DFT results

FeSi2 (Fm-3m), (110) surface, 5.7 Å film by TM => surface energy γ 1.9 J m⁻²
Ti$_3$Hf$_3$GeSi$_2$(10$\bar{1}$0) surface (P$\bar{6}$2m, No. 189), 18.1 Å thick film by PET-MAD-S 1.6 (machine-learned potential) => surface energy γ 2.4 J m⁻²
In$_2$Hf$_6$S(111) surface (Fm$\bar{3}$m, No. 225), 21.0 Å thick film by PET-OMAD-S+D3(BJ) (machine-learned potential) => surface energy γ 2.3 J m⁻²
Sr$_3$GeO(001) surface (Pnma, No. 62), 3.5 Å thick film by PBEsol+D3 (remark: doubtful: it includes the strain energy of another functional's geometry) => surface energy γ 1.0 J m⁻²
CdCsAs(100) surface (P4/nmm, No. 129), 13.8 Å thick film by PBEsol => surface energy γ 0.4 J m⁻²
RhNb(010) surface (P2$_1$/m, No. 11), 13.6 Å thick film by MACE-MPA-0 (machine-learned potential) => surface energy γ 2.0 J m⁻²
AlIr$_8$(001) surface (I4/mmm, No. 139), 7.7 Å thick film by LDA (remark: doubtful: it includes the strain energy of another functional's geometry) => surface energy γ 3.7 J m⁻²
MgCaGe(100) surface (P4/nmm, No. 129), 13.1 Å thick film by r2SCAN => surface energy γ 0.9 J m⁻²
Al$_2$GaNiPd$_2$Hf$_3$(010) surface (Amm2, No. 38), 12.2 Å thick film by PBEsol => surface energy γ 2.2 J m⁻²
NaCl-type gallium telluride(001) surface, 11.6 Å thick film by r2SCAN => surface energy γ 0.2 J m⁻²
NiSr$_8$Ba$_6$(11$\bar{2}$0) surface (R$\bar{3}$, No. 148), 11.3 Å thick film by PBEsol => surface energy γ 0.4 J m⁻²
NaAlSi (P4/nmm), (100) surface, 8.2 Å film by r2SCAN+D3(BJ) (remark: doubtful: it includes the strain energy of another functional's geometry) => surface energy γ 0.8 J m⁻²
InNi$_2$La(11$\bar{2}$0) surface (P6$_3$/mmc, No. 194), 11.0 Å thick film by r2SCAN => surface energy γ 1.2 J m⁻²
Sc$_2$SbSe(11$\bar{2}$0) surface (R$\bar{3}$m, No. 166), 9.9 Å thick film by HSE06 (remark: doubtful: it includes the strain energy of another functional's geometry) => surface energy γ 0.9 J m⁻²
AgTeI(010) surface (C2/m, No. 12), 10.5 Å thick film by PET-OMat-S (machine-learned potential) => surface energy γ 0.2 J m⁻²
Ir2Ni3 (R-3m), (10-11) surface, 4.5 Å film by r2SCAN => surface energy γ 2.7 J m⁻²
B19 TiPd (Pmma), (100) surface, 13.6 Å film by HSE12s (remark: doubtful: it includes the strain energy of another functional's geometry) => surface energy γ 1.8 J m⁻²
CuYSrS$_3$(010) surface (P2$_1$/m, No. 11), 3.9 Å thick film by HISS (remark: doubtful: it includes the strain energy of another functional's geometry) => surface energy γ 0.7 J m⁻²
PdCs$_2$S$_2$(010) surface (Immm, No. 71), 11.0 Å thick film by LDA => surface energy γ 0.6 J m⁻²
Sn$_2$Rh(101) surface (I4/mcm, No. 140), 8.5 Å thick film by PET-OMat-S (machine-learned potential) => surface energy γ 0.8 J m⁻²
Sr$_3$As$_2$ (strontium arsenide) (Immm, No. 71), (100) surface plane, 11.4 Å thick film by PET-OMAD-S (machine-learned potential) => surface energy γ 0.7 J m⁻²
In$_4$Hf$_3$(110) surface (P4/mbm, No. 127), 14.3 Å thick film by r2SCAN => surface energy γ 1.1 J m⁻²
V$_2$AlC (vanadium aluminum carbide) (R3m, No. 160), (11$\bar{2}$0) surface plane, 4.3 Å thick film by PET-MAD-S 1.6 (machine-learned potential) => surface energy γ 2.8 J m⁻²
NbSi2C3 (Imm2), (010) surface, 9.7 Å film by r2SCAN => surface energy γ 1.9 J m⁻²
Cu$_2$Ni$_3$Ru(11$\bar{2}$0) surface (P3m1, No. 156), 3.8 Å thick film by PBEsol => surface energy γ 2.5 J m⁻²
NbTaHf$_2$Ge$_2$(100) surface (Immm, No. 71), 7.6 Å thick film by r2SCAN+SOC (remark: doubtful: it includes the strain energy of another functional's geometry) => surface energy γ 2.5 J m⁻²
WMo2Ge6 (Immm), (010) surface, 12.3 Å film by PET-OMat-S (machine-learned potential) => surface energy γ 1.3 J m⁻²
Mo$_6$WNb$_2$(001) surface (C2/m, No. 12), 9.8 Å thick film by r2SCAN => surface energy γ 3.2 J m⁻²
ZnNi$_2$Ca$_2$(100) surface (Immm, No. 71), 6.1 Å thick film by HSE06 (remark: doubtful: it includes the strain energy of another functional's geometry) => surface energy γ 0.9 J m⁻²
PtNa$_2$S$_2$(010) surface (Immm, No. 71), 16.5 Å thick film by HSE06 (remark: doubtful: it includes the strain energy of another functional's geometry) => surface energy γ 0.5 J m⁻²
NbTi(110) surface (Pm$\bar{3}$m, No. 221), 18.2 Å thick film by LDA (remark: doubtful: it includes the strain energy of another functional's geometry) => surface energy γ 2.1 J m⁻²
FeCo3Pd2 (P3m1), (11-20) surface, 5.2 Å film by HSE06 (remark: doubtful: it includes the strain energy of another functional's geometry) => surface energy γ 1.6 J m⁻²